Computed values

When the band of the antisymmetric C-H stretch of CH3 bonded to N (the lower in wavenumber of 2 such; 5 modes per cell) at the reacting site after the step O-SiMe3* + ZrCp(NMe2)3 → O-Zr(C5H5)(NMe2)2* + SiMe3(NMe2) (earlier: SiMe3(NMe2) binds at O-H and loses NMe2 as HNMe2) on α-cristobalite SiO2(101) with 4.9 single silanols per nm² (1.6 nm² cell) is calculated with r2SCAN+rVV10 (remark: not checked against measurements; the product may have lower forms), the IR intensity per cell with the field normal to the surface is 50 km/mol.